DFT results

(001)-oriented polar orthorhombic HfO2 (space group Pca2_1) between short-circuited titanium-terminated TiN(111) electrodes, 8 cation planes thick, rock-salt TiN strained to fit the film, abrupt single-domain model, polarization counted from cubic fluorite, with 1/2 O removed and 1/2 F added for each outermost cation at its top interface, polarized away from the top interface, at the interface that the polarization points toward
functional: r2SCAN+rVV10
remark: not checked against measurements
number of contacts per unit area between film O and electrode Ti atoms: 12.7 per nm²
minimum O(film)–Ti(electrode) interatomic distance d_min: 1.97 Å
mean contact distance d(O_film–Ti_electrode): 2.12 Å
number of contacts per unit area between film Hf and electrode Ti atoms: 28.0 per nm²
minimum Hf(film)–Ti(electrode) interatomic distance d_min: 2.84 Å
mean contact distance d(Hf_film–Ti_electrode): 3.30 Å